Simulation summary

Q: What does DFT-r2SCAN give for TlHBr2 (space group I4/mcm)?
A: The calculated direct gap E$_g$,dir is 2.758 eV.